Simulation summary

* monoclinic Hf$_{2}$ZrTiO$_{8}$ (hafnium zirconium titanium oxide) (space group Pm, No. 6), -2.4% biaxial strain in the (001) plane: r2SCAN0 theoretical band-gap energy 5.69 eV
* InGa7Se7S (space group P3m1), +1.5% shear strain between [1-100] and [0001]: DFT-LDA theoretical band-gap energy 0.74 eV